Task: estimate the DFT-PBE result for InAlPAs (space group R3m, rhombohedral) (+4.5% [1-100]/[0001] shear strain) (remark: without LO-TO splitting).
Answer: highest zone-center phonon frequency 370 cm⁻¹